Calculated properties

r²SCAN gives the (081) surface of Nb5B6 in Cmmm a surface energy γ of 3.14 J m⁻².
r²SCAN predicts that the (100) surface of HfGeO4 in I41/amd has a surface energy γ of 1.03 J m⁻².
r²SCAN predicts that a (311)-oriented surface of ordered AlSb0.125As0.875 in F-43m, cubic has a surface energy γ of 1.00 J m⁻².
r²SCAN predicts that a (121)-oriented surface of Ga3Mn2 in P4/m, tetragonal has a surface energy γ of 0.89 J m⁻².
r2SCAN+U gives the (11-3) surface of NiMnIn2O6 in P21/c a surface energy γ of 1.48 J m⁻².
r²SCAN gives a (130)-oriented surface of BiO2Rb in C2/c, monoclinic a surface energy γ of 0.27 J m⁻².
r²SCAN predicts that a (10-12)-oriented surface of CuSSeY in P3m1, trigonal has a surface energy γ of 0.49 J m⁻².
r²SCAN gives a (011)-oriented surface of Li3PdSr in P21/m, monoclinic a surface energy γ of 0.47 J m⁻².
r²SCAN gives a (104)-oriented surface of CuFe3Pd4 in P4/mmm, tetragonal a surface energy γ of 1.69 J m⁻².
r²SCAN gives a (102)-oriented surface of Co3Pt3Ti2 in Pmmm, orthorhombic a surface energy γ of 2.47 J m⁻².
r²SCAN gives a (010)-oriented surface of Au2Ni4Si7 in C2/m, monoclinic (treated as non-magnetic) a surface energy γ of 1.47 J m⁻².
r²SCAN gives the (0001) surface of MnFeAl in P63/mmc (remark: perhaps lowered by a distortion) a surface energy γ of 1.91 J m⁻².
r²SCAN predicts that a (211)-oriented surface of AlCoCsF6 in Imma, orthorhombic (remark: may be polar) has a surface energy γ of 0.66 J m⁻².
r²SCAN gives the (010) surface of Ta3Al2Si4 in C2 a surface energy γ of 2.14 J m⁻².
r²SCAN gives a (100)-oriented surface of Fe4O9Ti2 in Cc, monoclinic a surface energy γ of 1.18 J m⁻².
r²SCAN predicts that the (111) surface of Sr2OTe in P4/nmm has a surface energy γ of 0.39 J m⁻².
r²SCAN predicts that the (110) surface of LiPtZn3 in P213 has a surface energy γ of 1.09 J m⁻².
r²SCAN gives the (111) surface of BaP8 in P-1 a surface energy γ of 0.56 J m⁻².
r²SCAN gives a (100)-oriented surface of B2Mg3Rh5 in P4/mbm, tetragonal a surface energy γ of 1.89 J m⁻².
r2SCAN+rVV10 gives a (101)-oriented surface of anilite Cu7S4 a surface energy γ of 0.48 J m⁻².
r2SCAN+U predicts that a (101)-oriented surface of MnNiO6Sc2 in P21/c, monoclinic has a surface energy γ of 1.75 J m⁻².
r2SCAN+rVV10 gives a (110)-oriented surface of AgCuI2 in I-42d, tetragonal (remark: perhaps lowered by a distortion) a surface energy γ of 0.19 J m⁻².
r2SCAN+rVV10 predicts that a (210)-oriented surface of CaPbSe2 in P4/mmm, tetragonal has a surface energy γ of 0.57 J m⁻².
r2SCAN+rVV10 predicts that the (100) surface of GeI2Cl2 in C2/c has a surface energy γ of 0.09 J m⁻².
r²SCAN predicts that a (0001)-oriented surface of Ti3C2H in R3m, rhombohedral has a surface energy γ of 1.52 J m⁻².
r²SCAN gives a (001)-oriented surface of AlCuHg2S4 in I-4, tetragonal (remark: may be polar) a surface energy γ of 0.48 J m⁻².
r²SCAN gives a (11-22)-oriented surface of As2O6Sr in P-31m, trigonal a surface energy γ of 0.79 J m⁻².
r2SCAN+rVV10 predicts that a (320)-oriented surface of F6NaP in Fm-3m, cubic has a surface energy γ of 0.27 J m⁻².
r²SCAN gives a (0001)-oriented surface of Pm2RhSi3 in P6/mmm, hexagonal a surface energy γ of 1.70 J m⁻².
r²SCAN gives a (010)-oriented surface of AlCoGe in Pnma, orthorhombic a surface energy γ of 1.49 J m⁻².
r²SCAN predicts that a (01-12)-oriented surface of Nb2O9Sr3Zn in P-3m1, trigonal has a surface energy γ of 1.01 J m⁻².
r²SCAN predicts that the (1-11) surface of CuMn2Ti3(PO4)6 in P1 (remark: may be polar) has a surface energy γ of 0.70 J m⁻².